{"formula": "C₁₇H₂₂O₅S", "sg": "P1, No. 1", "case": "at 3 gigapascals", "xc": "HSE06+D3(BJ)", "computed bandgap [eV]": 4.5}